With r2SCAN+rVV10, we obtain for a two-dimensional structure of Ga6Te3Se2S (remark: doubtful) a VBM depth below vacuum of 5.30 eV. Calculations on wurtzite magnesium telluride (11-20) (13.8 Å film) with PBE+D3(BJ) yield a VBM depth below vacuum of 5.84 eV. Calculations on Al2GaAs3 (010) (Imm2, no. 44) (6.1 Å film) with DFT-LDA yield a VBM depth below vacuum of 5.38 eV. Calculations on silicon-I (111) (6.3 Å film, hydrogen-capped) with GGA-PBEsol yield a VBM depth below vacuum of 4.91 eV. With r²SCAN, we obtain for a sheet of Ge2IBr3 a VBM depth below vacuum of 6.29 eV. With HSE, we obtain for a sheet of BiSbSe3 (R3m) (2 layers) (remark: doubtful) a VBM depth below vacuum of 5.58 eV. Calculations on Mg2AsI (11-20) (R3m, no. 160) (4.5 Å film) with PW91 yield a VBM depth below vacuum of 5.28 eV. Calculations on the (100) surface of CsLiBr2 (P4/nmm) (13.1 Å film) with GGA-PBE yield a VBM depth below vacuum of 5.94 eV. Calculations on scheelite-type lead molybdate (001) (6.0 Å film) with B3LYP yield a VBM depth below vacuum of 8.13 eV. Calculations on wurtzite gallium arsenide (10-10) (13.8 Å film) with optB88-vdW yield a VBM depth below vacuum of 4.99 eV. When GaAs (F-43m) is measured, the ionisation energy is 5.5 eV (photoemission threshold). Calculations on cubic strontium fluoride (111) (13.5 Å film) with GGA-PBE yield a VBM depth below vacuum of 7.66 eV. When SrF2 (Fm-3m) is measured, the ionisation energy is 10.96 eV (printed as work function, counted from valence band top). Calculations on a two-dimensional structure of molybdenum diselenide with HSE yield a VBM depth below vacuum of 5.74 eV. With PBE+D3, we obtain for a two-dimensional structure of In5AlSe6 (remark: doubtful) a VBM depth below vacuum of 5.86 eV. Calculations on a sheet of Mo3S4SeTe (Cm) (1 layer) with GGA-PBEsol (remark: doubtful) yield a VBM depth below vacuum of 5.35 eV. With HSE06@PBE, we obtain for M'-yttrium tantalate (010) (P2/c, no. 13) (10.8 Å film) a VBM depth below vacuum of 8.84 eV. Calculations on NaYOS (11-20) (P3m1, no. 156) (4.2 Å film) with GGA-PBEsol yield a VBM depth below vacuum of 4.90 eV.